First-principles data

| Formula | System | Theory | Remark | Calculated bandgap shift of the undoped host with the same number of holes and a uniform compensating background [eV] | Optical effective mass for the same hole doping modelled by a uniform neutralising background instead of dopants [m_0] | Unscreened plasma energy of the undoped host at the same hole concentration with a jellium background [eV] |
|---|---|---|---|---|---|---|
| crystalline silicon (Fd-3m) doped to 1.5×10²¹ cm⁻³ with substitutional thallium (3.12 atomic percent) | periodically repeated neutral dopants, lattice constants fixed at the undoped r2SCAN values, no SOC | LAK on r2SCAN geometries | the same calculation in HSE06 missed its lab check | 0.032 | 0.411 | 2.28 |